hybrid DFT (HSE06) predicts that Pd on Al's site in zinc-blende AlP [F-43m] has a distance from the Pd atom to its nearest neighbour, P (charge -2) of 2.36 Å and a displacement of the Pd atom from the lattice site (charge -2) of 0.06 Å.